Calculated properties

- Sc3PtAu2In3 (No. 157), substitutional Ni impurity at the Au site, 1/6 substitution: r2SCAN DOS near EF (about ±0.4 eV) 0.469 states/eV per atom
- La2Cu4GeP3 (No. 115): r2SCAN+SOC DOS near EF (about ±0.4 eV) 0.162 states/eV per atom
- Sr2PtZn3Ga4 (No. 115), neutral Sr-site vacancy, 30-atom supercell: PBEsol DOS near EF (about ±0.4 eV) 0.438 states/eV per atom
- Sn3Ge7Si2 (P3m1): HSE06 (remark: doubtful) DOS near EF (about ±0.4 eV) 0.120 states/eV per atom
- Au2AgIn2 (No. 59): r2SCAN DOS near EF (about ±0.4 eV) 0.329 states/eV per atom
- SrCa2Zn2Ga2 (No. 166), neutral Zn-site vacancy, 28-atom supercell: vdW-DF3-opt2 DOS near EF (about ±0.4 eV) 0.494 states/eV per atom
- TiMoSi (No. 157): r2SCAN DOS near EF (about ±0.4 eV) 0.786 states/eV per atom
- LaTi2O6 (No. 121): r2SCAN DOS near EF (about ±0.4 eV) 0.499 states/eV per atom
- Hf2NbVN4 (No. 8): r2SCAN+rVV10 DOS near EF (about ±0.4 eV) 0.249 states/eV per atom
- YGe2 (Fddd): r2SCAN+SOC DOS near EF (about ±0.4 eV) 0.340 states/eV per atom
- Ag4GaSn (No. 12), neutral Ga-site vacancy, 24-atom supercell: HISS DOS near EF (about ±0.4 eV) 0.255 states/eV per atom
- Nb6Mo5Co (No. 12), neutral Co-on-Nb antisite (next to 1 Co and 7 Mo), 24-atom supercell: HSE06 DOS near EF (about ±0.4 eV) 0.582 states/eV per atom, degree of spin polarisation around EF 9.93 %, net spin magnetization integrated over the cell 4.42 μ_B, maximum site-projected spin moment 2.172 μ_B
- CeRuSi3 (No. 107), substitutional Os impurity at the Ru site, 1/5 substitution: r2SCAN (remark: doubtful) DOS near EF (about ±0.4 eV) 1.235 states/eV per atom
- HfPd3 (No. 221), neutral Pd-on-Hf antisite, 32-atom supercell: LDA (VWN) (remark: doubtful) DOS near EF (about ±0.4 eV) 0.362 states/eV per atom
- hexagonal zirconium monoxide, substitutional Pt impurity at the Zr site (3-fold site), with 11.1% platinum: r2SCAN+SOC DOS near EF (about ±0.4 eV) 0.214 states/eV per atom
- Hf2IrNi3Si4 (No. 115), substitutional Co impurity at the Ni site (8-fold site), 1/12 substitution: r2SCAN+rVV10 DOS near EF (about ±0.4 eV) 0.294 states/eV per atom
- molybdenum diphosphide (No. 36), substitutional Ta impurity at the Mo site, 1/12 substitution: r2SCAN+SOC DOS near EF (about ±0.4 eV) 0.192 states/eV per atom
- BaIrGa2 (P63/mmc): r2SCAN DOS near EF (about ±0.4 eV) 0.643 states/eV per atom
- VCo7 (P-6m2): LDA (remark: doubtful) DOS near EF (about ±0.4 eV) 1.231 states/eV per atom, degree of spin polarisation around EF -18.99 %, maximum site-projected spin moment 1.417 μ_B
- TaWC (No. 164), neutral C-site vacancy (next to 6 W), 48-atom supercell: PBEsol DOS near EF (about ±0.4 eV) 0.358 states/eV per atom
- Pb6S5 (No. 12), substitutional Ga impurity at the Pb site (site 2 of 2), 1/18 substitution: PBEsol DOS near EF (about ±0.4 eV) 0.224 states/eV per atom
- Hf5ZrAlAs2 (Amm2): HISS DOS near EF (about ±0.4 eV) 0.240 states/eV per atom, energy of mixing ΔE_mix (reference states: Zr6AlAs2 and Hf6AlAs2, both in space group P-62m) 14.40 meV/atom
- ordered Sn0.1875Ge0.4375Si0.375 (No. 8): HSE06 DOS near EF (about ±0.4 eV) 0.022 states/eV per atom
- Ni12AlAgCu2 (No. 2): r2SCAN+rVV10 DOS near EF (about ±0.4 eV) 0.944 states/eV per atom, degree of spin polarisation around EF -62.47 %, maximum site-projected spin moment 0.698 μ_B
- Y4GeBi2Te (P2/m): optB88-vdW DOS near EF (about ±0.4 eV) 0.229 states/eV per atom
- MoPt12In3 (No. 123), neutral In-site vacancy (site 2 of 2), 32-atom supercell: rVV10 DOS near EF (about ±0.4 eV) 0.791 states/eV per atom
- SrScP (P4/nmm), S substituting for P, 1 in 8: TM DOS near EF (about ±0.4 eV) 0.871 states/eV per atom
- Au3Ag3Al2 (No. 189): LDA DOS near EF (about ±0.4 eV) 0.219 states/eV per atom
- ordered Hf0.25Zr0.75Se1.5Te0.5 (No. 156), neutral Se-site vacancy (site 2 of 6), 36-atom supercell: TASK DOS near EF (about ±0.4 eV) 0.294 states/eV per atom
- Cs2BiF6 (P-3m1), neutral Cs vacancy, 27-atom cell: HSEsol (remark: doubtful: the average over energy may be far from the value at the Fermi level itself, and can even change the other way) DOS near EF (about ±0.4 eV) 0.308 states/eV per atom
- Sr4Pt3Ga (Pmm2), neutral Ga-on-Pt antisite (next to 2 Ga), 32-atom cell: r2SCAN+SOC DOS near EF (about ±0.4 eV) 0.434 states/eV per atom
- SrMg4Zn (No. 51), neutral Sr-on-Mg antisite (next to 8 Mg, 2 Sr and 2 Zn), 24-atom supercell: PBEsol+SOC DOS near EF (about ±0.4 eV) 0.515 states/eV per atom